Calculated properties

We ran the mean of r2SCAN and BEEF-vdW on O2 on strained Os(0001) (ε = -2.2%) with 3/4 ML O* and found that its dissociation barrier of O2 is 0.91 eV, its energy of dissociative adsorption of O2 is -1.88 eV and its surface work function φ prior to O2 adsorption is 6.22 eV.
When O2 on pristine Zr(0001) is calculated with BEEF-vdW (VASP), the dissociation barrier of O2 is 0.00 eV, the energy of dissociative adsorption of O2 is -11.4 eV and the surface work function φ prior to O2 adsorption is 4.41 eV.
When O2 on Pb(111), with oxygen at 1/2 ML is calculated with PET-MAD (a learned potential), the dissociation barrier of O2 is 0.00 eV and the energy of dissociative adsorption of O2 is -6.34 eV.
We ran BEEF-vdW (Quantum ESPRESSO) on O2 on Pt(111) covered by a single atomic layer of Rh (no coadsorbates) and found that its dissociation barrier of O2 is 0.00 eV, its energy of dissociative adsorption of O2 is -4.38 eV and its surface work function φ prior to O2 adsorption is 5.37 eV.
We ran PET-MAD (a learned potential) on O2 on a monolayer of Ru on Re(0001), with oxygen at 3/4 ML and found that its dissociation barrier of O2 is 0.00 eV and its energy of dissociative adsorption of O2 is -4.34 eV.
We ran PET-MAD (a learned potential) on O2 on Cd_ML/W(110) (θO = 1/4 ML) and found that its dissociation barrier of O2 is 0.00 eV and its energy of dissociative adsorption of O2 is -5.28 eV.
We ran r2SCAN (VASP) on O2 on Ir(111) in the presence of 1/4 ML of O adatoms and found that its dissociation barrier of O2 is 0.00 eV, its energy of dissociative adsorption of O2 is -2.70 eV and its surface work function φ prior to O2 adsorption is 5.87 eV.
We ran BEEF-vdW (Quantum ESPRESSO) on O2 on Os_ML/Rh(111) (θO = 3/4 ML) and found that its dissociation barrier of O2 is 0.47 eV and its energy of dissociative adsorption of O2 is -2.70 eV.
We ran BEEF-vdW (Quantum ESPRESSO) on O2 on the cobalt (0001) surface at an oxygen coverage of 3/8 monolayer (oxygen placed away from the pair) and found that its dissociation barrier of O2 is 0.00 eV, its energy of dissociative adsorption of O2 is -2.50 eV and its surface work function φ prior to O2 adsorption is 6.37 eV.
We ran BEEF-vdW (Quantum ESPRESSO) on O2 on W(110), with oxygen at 1/4 ML and found that its dissociation barrier of O2 is 0.00 eV, its energy of dissociative adsorption of O2 is -7.71 eV and its surface work function φ prior to O2 adsorption is 5.07 eV.
When O2 on O-precovered 1 ML Re/Os(0001) (3/4 ML O, -4.2% strain) is calculated with r2SCAN (VASP), the dissociation barrier of O2 is 0.48 eV, the energy of dissociative adsorption of O2 is -5.12 eV and the surface work function φ prior to O2 adsorption is 6.33 eV.
We ran r2SCAN (our DFT code) on O2 on pristine Au(111) and found that its dissociation barrier of O2 is 1.4 eV, its energy of dissociative adsorption of O2 is -0.384 eV and its surface work function φ prior to O2 adsorption is 5.31 eV.
When O2 on the titanium (0001) surface at an oxygen coverage of 3/8 monolayer (oxygen placed away from the pair) is calculated with BEEF-vdW (VASP), the dissociation barrier of O2 is 0.00 eV, the energy of dissociative adsorption of O2 is -10.6 eV and the surface work function φ prior to O2 adsorption is 4.59 eV.
When O2 on V(110) with 3/8 ML of preadsorbed O next to the pair is calculated with the mean of r2SCAN and BEEF-vdW, the dissociation barrier of O2 is 0.00 eV, the energy of dissociative adsorption of O2 is -8.51 eV and the surface work function φ prior to O2 adsorption is 4.99 eV.
We ran the mean of r2SCAN and BEEF-vdW on O2 on an O-precovered, Ir(111)-supported Rh monolayer (3/8 ML O, adjacent to the pair) and found that its dissociation barrier of O2 is 0.25 eV, its energy of dissociative adsorption of O2 is -2.23 eV and its surface work function φ prior to O2 adsorption is 6.11 eV.
When O2 on Mo(110), with oxygen at 3/4 ML is calculated with PET-MAD (a learned potential), the dissociation barrier of O2 is 0.00 eV and the energy of dissociative adsorption of O2 is -8.38 eV.